First-principles data

compound; symmetry; case; method; remark; result; experiment
Mo2Fe; P-3m1; at 2.5 GPa; LDA; -; total magnetic moment per atom 0.62 μB/atom; -
Zr₂NbRuN₄; Pmm2; -; GGA-PBEsol; -; lowest optical-branch frequency at the BZ center (negative for an imaginary mode) 82.49 1/cm; -
TiZrCrRu; P4mm; -; MACE-MPA-0 (machine-learned potential); -; bulk modulus K 143 GPa; -
TiNbVW; F4̄3m; -; GGA-PBEsol; -; electrical resistivity at 300 K 25.2 μΩ cm; -
ordered Na₂AgP₀.₅Sb₀.₅; Amm2; -; GGA-PBEsol; without LO-TO splitting; highest phonon wavenumber at q = 0 (without LO–TO splitting) 306 1/cm; -
TiRu4; I4/m; -; PET-MAD-S 1.6 (machine-learned potential); -; "elastic constant C44 141.3 GPa; isotropic Poisson ratio (VRH) 0.315; polycrystalline P-wave velocity 5.884 km/s; aggregate shear-wave velocity V_S 3.059 km/s; Debye temperature (elastic) 422.9 K"; -
Sr₂Zn₂Al; Immm; -; HSE06; without LO-TO splitting; highest phonon wavenumber at q = 0 (without LO–TO splitting) 267 1/cm; -
ordered Lu₂Si₁.₅Ge₀.₅O₇; Pm; -; r²SCAN+rVV10; -; volume per atom 12.3 Å³ per atom; -
ordered MnSe₀.₁₂₅Te₀.₈₇₅; P3m1; -; PET-OMat-S (machine-learned potential); not the ground state; formation energy from the elements -0.11 eV/atom; -
Sr₂Y; I4/mmm; in the Sr₂Ca lattice; LDA; doubtful; electronic DOS in a window of about ±0.2 eV centered on the Fermi energy 2.167 states/eV per atom; -
Ga₅AlP₂As₄; R3; -; GGA-PBEsol; -; lowest optical-branch frequency at the BZ center (negative for an imaginary mode) 61.21 1/cm; -
NbRuAs; F4̄3m; -; PET-MAD-S 1.6 (machine-learned potential); -; "G_VRH 62.96 GPa; Hill Young's modulus E_H 168.4 GPa; elastic constant C11 243.7 GPa; elastic constant C12 136.6 GPa; elastic constant C44 70.14 GPa; isotropic Poisson ratio (VRH) 0.337"; -
Ba2N2H; C2/c; -; r²SCAN; -; volume per atom 20.8 Å³ per atom; -
MgRu₂Ge₂; I4/mmm; -; N12; -; bulk modulus K 144 GPa; -
CuAlTe₂; Pm; external pressure of 1.5 GPa; DD-PBE0; -; calculated minimum direct band gap 1.369 eV; CuAlTe2 (chalcopyrite, I-42d) at ambient pressure: band gap = 2.06 eV (300 K)
ordered SnS₀.₂Te₀.₈; R3̄m; -; r²SCAN; -; lowest optical-branch frequency at the BZ center (negative for an imaginary mode) -68.10 1/cm; -